We ran rVV10 on HgVS2 in Pmc21 (spins ferromagnetic) and found that its bulk modulus B is 46 GPa.

When Co8Hf in No. 139 (spin-unpolarized) is calculated with TM (remark: doubtful: it includes the strain energy of another functional's geometry), the total energy with respect to the ferromagnetically initialised solution is 189.6 meV per Co atom.

We ran DFT (r2SCAN) on As4Ca3N2Sr3 in No. 189 and found that its atomic volume is 24.7 A^3/atom.

When As4GeSTe6 in No. 164 (+1% biaxial strain parallel to (0001)) is calculated with rev-vdW-DF2, the calculated minimum vertical band gap is 0.295 eV.

We ran DFT-PBEsol on MnPd9Ta2 in No. 139 (-2.4% [100] uniaxial strain) (remark: not the ground state) and found that its DOS within ~0.4 eV of E_F is 0.501 states/eV per atom, its spin polarization P close to the Fermi level is 5.46 %, its maximum spin magnetic moment on a single atom is 4.164 μ_B, its E_strained − E_unstrained is 8.049 meV per atom and its uniaxial tensile stress (negative in compression) is -7.532 GPa.

We ran DFT-PBEsol on Hf2ReRh in No. 123 (same cell size and shape as Hf2MnRh) and found that its DOS within ~0.2 eV of E_F is 0.297 states/eV per atom, its mean magnitude of the group velocity on the Fermi surface is 4.700 10⁵ m/s, its G_H is 110.9 GPa, its Young's modulus (Voigt–Reuss–Hill average) is 293.5 GPa, its elastic constant C11 is 449.4 GPa and its elastic constant C12 is 201.5 GPa.

When Al3GeSc2Si in No. 2 (P-1-ordered, unlike-pair fraction 0%) is calculated with DFT (r2SCAN), the mass per unit volume is 3.733 g/cc, the mean distance to the closest neighbouring atom is 2.577 angstrom, the cell parameter a is 5.221 angstrom, the lattice parameter b is 7.530 angstrom and the c lattice constant is 7.531 angstrom.

We ran DFT (r2SCAN) on trigonal tellurium and found that its min. optical phonon freq. at Γ (imag. as negative) is 81.79 1/cm.

When AsCl2F in No. 8 (at p = 1 GPa) is calculated with PET-MAD-S 1.6+D3(BJ) (machine-learned potential) (remark: doubtful: it relaxed to a cell whose proportions differ from the given one's by over 8%), the atomic volume is 23.8 A^3/atom.

When Ag3RhSr4 in No. 166 is calculated with hybrid DFT (HSE06), the calculated E_gap is 0.00 eV.

When BiCu2InSe4 in No. 121 is calculated with hybrid DFT (HSE06), the calculated E_gap is 1.30 eV.

When MoTa in No. 12 is calculated with DFT-PBEsol, the enthalpy of formation is -0.16 eV atom⁻¹.

When AlBBaF2O3 in No. 176 (at p = 12 GPa) is calculated with LMBJ, the average electron effective mass is 1.11 mₑ.

We ran vdW-DF-cx on CoMo2Ni in No. 123 (remark: doubtful) and found that its DOS within ~0.2 eV of E_F is 0.888 states/eV per atom and its mean magnitude of the group velocity on the Fermi surface is 3.309 10⁵ m/s.

When AlTa4W5 in No. 123 (-1.2% biaxial strain parallel to (100)) is calculated with DFT (r2SCAN), the DOS within ~0.2 eV of E_F is 0.662 states/eV per atom, the E_strained − E_unstrained is 5.585 meV per atom and the average in-plane stress (tensile positive) is -4.724 GPa.

We ran DFT (r2SCAN) on AsGa2In3N4 in No. 119 and found that its atomic volume is 15.8 A^3/atom.

When CoTa in No. 221 (-3% biaxial strain parallel to (001)) is calculated with DFT (LDA) (remark: not the ground state; doubtful), the atomic volume is 13.6 A^3/atom.

We ran DFT-PBEsol on BiGaO3 in No. 167 and found that its min. optical phonon freq. at Γ (imag. as negative) is -142.5 1/cm.

We ran DFT-PBEsol on Sb4Te4Se3S in P1 and found that its atomic volume is 28.9 A^3/atom.

When Ag2Pt6Zn in No. 69 is calculated with DFT-PBEsol, the DOS within ~0.2 eV of E_F is 0.937 states/eV per atom.

When CdHgZnTe3 in P3m1 is calculated with DFT (LDA), the average electron effective mass is 0.03 mₑ.

When AlMg2Pd in No. 194 is calculated with PET-OMat-S (machine-learned potential), the atomic volume is 18.3 A^3/atom.

We ran mBEEF on BiCl6CsGe in No. 149 (same cell size and shape as CsGeBiBr6) and found that its calculated minimum vertical band gap is 3.322 eV.

When AgS2Tm in No. 166 is calculated with PET-OMat-S (machine-learned potential), the enthalpy of formation is -1.29 eV atom⁻¹.